Simulation summary

Calculations on W on Hf's site next to interstitial H in monoclinic HfO2 (P21/c) (charge +1, spin 1, about C1 symmetry, nucleus: Hf with 7 O at 2.04 to 2.25 Å, 3.36 Å from the atom with the most spin, the lower in isotropic coupling's size of 2 such) with HSE06 yield a Voronoi spin population of the atom of 0.003 electrons and an atomic d spin population ρ_d (PAW sphere) of 0.002 electrons.

Calculations on a Ta interstitial defect in corundum (Al2O3) (charge -1, spin 1, about C1 symmetry, nucleus: Ta with 5 O at 2.14 to 2.23 Å and 2 Al at 2.34 Å, part of the defect and with the most spin) with PBEsol on HSE06 geometries (remark: this charge is never the stable one; the ground state is unsure) yield a Voronoi spin population of the atom of 1.149 electrons.

Calculations on the F–C complex (F(C)–C(Si)) in 4H-SiC (4H polytype, charge +2, spin 1/2, on the hexagonal site of Si and the quasi-cubic site of C, about Cs symmetry, nucleus: Si with 4 C at 1.87 to 1.92 Å, 2.69 Å from the atom with the most spin, mean of 2 alike) with r2SCAN on HSE06 geometries yield a Voronoi spin population of the atom of 0.037 electrons.

With DD-PBE0 on HSE06 geometries, we obtain for the S–Pt complex (S(Si)–Pt(Si)) in Si (charge 0, spin 1, about C3v symmetry, nucleus: Si with 1 Pt at 2.32 Å and 3 Si at 2.34 to 2.36 Å, 2.32 Å from the atom with the most spin, mean of 3 alike) (remark: the ground state is unsure; sensitive to the k-mesh) a Voronoi spin population of the atom of 0.188 electrons.

Calculations on the S–Ge complex (S(C)–Ge(C)) in diamond (C) (charge -1, spin 1/2, about Cs symmetry, nucleus: C with 4 C at 1.53 to 1.55 Å, 2.36 Å from the atom with the most spin, mean of 2 alike) with r2SCAN on HSE06 geometries yield a Voronoi spin population of the atom of 0.017 electrons.

Calculations on the Ga–Ga complex (Ga(Si)–Ga(Si)) in zinc blende Si0.5Ge0.5 (an ordered alloy, charge -1, spin 1/2, about C2v symmetry, nucleus: Si with 4 Ge at 2.40 Å, 6.05 Å from the atom with the most spin, mean of 2 alike) with PBEsol on HSE06 geometries (remark: the cell is far too small for this state) yield a Voronoi spin population of the atom of 0.019 electrons.

Calculations on the O–Ge complex (O(i)–Ge(La)) in hexagonal La2O3 (charge +2, spin 1/2, about C1 symmetry, nucleus: La with 7 O at 2.31 to 2.72 Å, 3.64 Å from the atom with the most spin) with r2SCAN on HSE06 geometries yield a Voronoi spin population of the atom of 0.005 electrons.

Calculations on a Pd atom occupying a Zr lattice site in m-ZrO2 (charge -1, spin 1/2, about C1 symmetry, nucleus: Zr with 7 O at 2.00 to 2.32 Å, 3.94 Å from the atom with the most spin) with HSE06 yield a Voronoi spin population of the atom of 0.009 electrons, a N_s↑ − N_s↓ in the atom's PAW sphere of 0.001 electrons, a p-projected spin magnetization within the atom's PAW sphere of 0.001 electrons and an atomic d spin population ρ_d (PAW sphere) of 0.008 electrons.

With PBEsol on HSE06 geometries, we obtain for a Cr atom occupying a B lattice site in BN (F-43m) (charge 0, spin 3/2, about C2v symmetry, nucleus: Cr with 4 N at 1.81 to 1.82 Å, part of the defect and with the most spin) a Voronoi spin population of the atom of 2.479 electrons.

Calculations on the vacancy–C complex (V(Ge)–C(Ge)) in Ge (at the measured lattice, charge -3, spin 1/2, about Cs symmetry, nucleus: Ge with 4 Ge at 2.45 Å, 6.43 Å from the atom with the most spin, mean of 3 alike) with DD-PBE0 on HSE06 geometries yield a Voronoi spin population of the atom of 0.010 electrons.

With DD-PBE0 on HSE06 geometries, we obtain for the vacancy–N complex (V(In)–N(P)) in InP (charge -2, spin 1/2, about Cs symmetry, nucleus: P with 4 In at 2.56 to 2.58 Å, 4.04 Å from the atom with the most spin) a Voronoi spin population of the atom of 0.042 electrons.

Calculations on Cu on Y's site in cubic Y2O3 (Ia-3) (charge +2, spin 1, on the Y site with 6 O at a mean 2.28 Å, about C1 symmetry, nucleus: Cu with 4 O at 1.85 to 1.90 Å, part of the defect, 3.05 Å from the atom with the most spin) with HSE06 (remark: a lower, rearranged state exists) yield a Voronoi spin population of the atom of -0.003 electrons, a p-projected spin magnetization within the atom's PAW sphere of -0.001 electrons and an atomic d spin population ρ_d (PAW sphere) of 0.002 electrons.

With HSE06, we obtain for the Mg–Fe complex (Mg(Ga)–Fe(Ga)) in GaN (charge -1, spin 5/2, about Cs symmetry, nucleus: Fe with 4 N at 1.92 to 1.98 Å, part of the defect and with the most spin) a Voronoi spin population of the atom of 4.120 electrons, a N_s↑ − N_s↓ in the atom's PAW sphere of 0.017 electrons, a p-projected spin magnetization within the atom's PAW sphere of 0.090 electrons and an atomic d spin population ρ_d (PAW sphere) of 3.922 electrons.

With PBEsol on HSE06 geometries, we obtain for a Co atom occupying a Mg lattice site in MgO (charge +2, spin 1/2, about D3d symmetry, nucleus: Mg with 6 O at 2.07 to 2.13 Å, 2.99 Å from the atom with the most spin, mean of 12 alike) (remark: a mean over unlike nuclei or directions; another electronic state than HSE06's) a Voronoi spin population of the atom of 0.001 electrons.

Calculations on Ni on Hf's site in HfSiO4 (I41/amd) (charge -2, spin 1, about C2v symmetry, nucleus: Ni with 6 O at 2.07 to 2.20 Å, part of the defect and with the most spin) with HSE06 yield a Voronoi spin population of the atom of 1.809 electrons, a N_s↑ − N_s↓ in the atom's PAW sphere of 0.005 electrons, a p-projected spin magnetization within the atom's PAW sphere of 0.002 electrons and an atomic d spin population ρ_d (PAW sphere) of 1.778 electrons.

With HSE06, we obtain for the vacancy–Ga complex (V(As)–Ga(As)) in GaAs (charge +2, spin 1/2, about Cs symmetry, nucleus: Ga with 1 Ga at 2.45 Å and 3 As at 2.47 to 2.50 Å, 2.45 Å from the atom with the most spin) (remark: probably depends on the cell's size) a Voronoi spin population of the atom of 0.003 electrons, a N_s↑ − N_s↓ in the atom's PAW sphere of -0.003 electrons, a p-projected spin magnetization within the atom's PAW sphere of -0.003 electrons and an atomic d spin population ρ_d (PAW sphere) of 0.005 electrons.